Calculated properties

| Compound | Symmetry | System | Theory | Remark | Result |
|---|---|---|---|---|---|
| cassiterite (O$_{2}$Sn) | - | $\mathrm{Ru_{Sn}}$, charge 0, spin 1, about D2h symmetry, nucleus: O with 3 Sn at 2.05 to 2.06 Å, 3.81 Å from the atom with the most spin, mean of 4 alike | PBEsol on HSE06 geometries | - | isotropic ¹⁷O hyperfine coupling a 1.19 MHz; axial ¹⁷O hyperfine coupling b (A∥ = a + 2b) -0.40 MHz; quadrupole coupling eQVzz/h of ¹⁷O 6.44 MHz; net spin on the atom (in its Voronoi cell) 0.004 electrons |
| Al4Sb3As | P-43m | interstitial Si, an ordered alloy | HSE | a lower state may be missing; a further charge may be stable; this method missed its lab check | highest stable charge 2 e |
| wurtzite OZn | P6$_{3}$mc, hexagonal | ($\mathrm{N_{O}}$–$\mathrm{Ag_{Zn}}$) defect complex, charge +2, spin 1, about Cs symmetry, nucleus: O with 3 Zn at 1.92 to 1.94 Å and 1 Ag at 2.25 Å, 3.24 Å from the atom with the most spin, mean of 2 alike | PBEsol on HSE06 geometries | - | isotropic ¹⁷O hyperfine coupling a -10.1 MHz; axial ¹⁷O hyperfine coupling b (A∥ = a + 2b) -3.56 MHz; quadrupole coupling eQVzz/h of ¹⁷O 2.02 MHz; net spin on the atom (in its Voronoi cell) 0.045 electrons |
| gaseous CH2Cl | - | name: chloromethyl radical | binary-encounter-Bethe (BEB) theory on G0W0 levels//ωB97X-D3(BJ) | this method missed its lab check | peak total electron-impact ionization cross section 6.29 Å² |
| cubic O$_{3}$Y$_{2}$ | - | ($\mathrm{Va_{Y}}$–$\mathrm{Zn_{Y}}$) defect complex, in the lowest-energy configuration along its migration path | HSE | the pair may not be bound; a rival form or path lies close; not checked against measurements | relaxation volume (charge -4, Fermi level at the valence band top) 14.1 Å³; relaxation volume (charge -4, Fermi level at the conduction band bottom) -4.4 Å³ |
| gaseous WH3 | - | name: tungsten trihydride | binary-encounter-Bethe (BEB) theory on G0W0 levels//ωB97X-D3(BJ) | not checked against measurements | electron-impact ionization rate coefficient (Maxwellian electrons, kT = 2 eV) 4.9e-16 m³/s; electron-impact ionization rate coefficient (Maxwellian electrons, kT = 3 eV) 3.3e-15 m³/s; electron-impact ionization rate coefficient (Maxwellian electrons, kT = 5 eV) 1.7e-14 m³/s; electron-impact ionization rate coefficient (Maxwellian electrons, kT = 10 eV) 7.3e-14 m³/s |
| single Ru adatom at a type-A step edge (square microfacet) of Ru(0001) with every third edge atom replaced by Cu | - | - | GGA-PBEsol | the same calculation in r2SCAN+rVV10 missed its lab check on barriers; a lower route may have been missed; the added element's arrangement is assumed | hopping barrier on the upper terrace 0.867 eV; hopping barrier along the step's foot 1.701 eV; barrier for descending the step by exchange, from its upper edge 0.533 eV |
| gaseous NbCl4(SMe) | - | name: tetrachloro(methanethiolato)niobium | G0W0@ωB97X-D3(BJ)//ωB97X-D3(BJ) | not checked against measurements | binding energy of occupied level 7 (counted from the highest, with levels of like energy grouped) 13.0 eV; binding energy of occupied level 8 (counted from the highest, with levels of like energy grouped) 13.6 eV; binding energy of occupied level 9 (counted from the highest, with levels of like energy grouped) 13.8 eV; binding energy of occupied level 10 (counted from the highest, with levels of like energy grouped) 14.1 eV; binding energy of occupied level 11 (counted from the highest, with levels of like energy grouped) 14.2 eV; binding energy of occupied level 12 (counted from the highest, with levels of like energy grouped) 15.5 eV |
| low-cristobalite SiO$_{2}$(101) (single-silanol coverage: 4.9 nm⁻²) | - | band of the bend of OH bonded to Si (mixed with the Si-O stretch of OH bonded to Si; the 2nd highest in wavenumber of 3 such; one mode per cell) at the reacting site before the step Sn-O-H* + HfCl4 → Sn-O-HfCl3* + HCl (earlier: SnCl4 binds at O-H and loses Cl as HCl, then H2O replaces the grafted group's Cl with OH, releasing HCl (three times)), simulation cell of 1.6 nm² | r²SCAN+rVV10 | such values missed their lab check in r2SCAN+rVV10 | harmonic wavenumber 992 cm-1 |
| clean GaN(10-10) surface | - | O atom (bonded to C) of intact adsorbed CO, 1.01 nm⁻² coverage | r²SCAN+rVV10 | - | bond length O-C 1.19 Å; height above the adsorbate-free surface's top heavy atom 2.3 Å |
| polar orthorhombic (Pca21) ZrO2 with Mg on 6.25% of the cation sites and Nb on 12.5% of the cation sites | - | stress-free, one quasi-random Zr26Nb4Mg2O64 cell | r²SCAN | not checked against measurements | mean optical permittivity 5.12 |
| gas-phase ion-pair formation e⁻ + TeH(SMe) → TeH⁻ + SMe⁺ (rearranged) + e⁻ | - | - | ωB97M-V//ωB97X-D3(BJ) | not checked against measurements | thermochemical threshold energy at 0 K 7.90 eV |
| an O vacancy with added 2 F near the interface of amorphous HfO2 on amorphous InGaZnO4 | - | 2.0 Å into the amorphous InGaZnO4 from interface 2 | HSE | one site in one model; a nearby site is lower; a lower state of another sort isn't counted; a lower structure may be missing; the defect moves or rebonds away from this site; not checked against measurements | passivation reaction energy (negative if exothermic) exchanging atoms with F2 molecules (Fermi level at mid-gap of amorphous InGaZnO4) -5.01 eV; passivation reaction energy (negative if exothermic) from 2 HF, releasing H2 (Fermi level at mid-gap of amorphous InGaZnO4) 0.80 eV |
| C | Fd-3m, cubic | $\mathrm{Cl_{C}}$, total spin moment of 3 μB in the 0 charge state and 2 μB in the -1 charge state | r²SCAN | the spin is unsure; this method missed its lab check | transition level above valence band (0/-1) 3.42 eV; transition level below conduction band (0/-1) 0.93 eV |
| Ge(111) surface with each topmost Ge atom bonded to one H atom | - | etch step (*Ge)3GeH + CF3(g) → (*Ge)3Ge• + CHF3(g) (CF3• taking H), in-plane cell area of 1.25 nm² | r²SCAN+rVV10 | not checked against measurements | adsorption energy before reaction (negative if bound) -0.13 eV; reaction energy (from the separated reactants to the separated products) -1.46 eV; reaction energy (from the separated reactants to the adsorbed products, before desorption) -1.60 eV; desorption energy of the gaseous product 0.14 eV |
| clean Au(111) surface | - | Mo atom (in Cl4Mo; bonded to 4 Cl, and to 2 Au of the surface) of the adsorbed product of the step MoCl5 → MoCl4* + Cl*, 0.86 nm⁻² coverage | r²SCAN ΔSCF on r²SCAN+rVV10 geometries | its lab check passed, but had no case like this; the real surface's full reconstruction is left out; its calibration, in a metal, may not carry over; the product may have lower forms; about the mean of a spin-split line; less sure for a transition metal in a compound | core-level Mo 3d5/2 binding energy (from the Fermi level, calibrated to one measured line) 228.43 eV |